Calculated properties

Crystal	Symmetry	Case	Functional	E_surf [J/m²]
ilmenite-type TiSnO3	R-3	(0001) surface	r2SCAN+rVV10	0.13
BeAl2SiN4(1 1 0)	I-42m	-	r²SCAN	2.55